{"compound": "pristine W(110)", "system": "surface W atom (bonded to H and 10 W, and to C of the adsorbate; level with the adsorbate-free surface's top heavy atom; one of 2 alike) beside the adsorbed product of the step Et* → CH2=CH2* + H* (earlier: Et is adsorbed alone), surface coverage 0.88 nm⁻²", "method": "RPBE ΔSCF on r2SCAN+rVV10 geometries", "remark": "its lab check passed, but had no case like this; the product may have lower forms", "W 4f7/2 binding energy (referenced to the Fermi level, calibrated to one measured line) [eV]": 31.22, "binding energy offset of the tungsten 4f7/2 photoemission peak from the substrate's own peak [eV]": -0.17}